According to PBEsol, A7 Sb (biaxial ε∥ = +1.2%, (0001) plane) has an out-of-plane strain normal to (0001) of -1.281 %.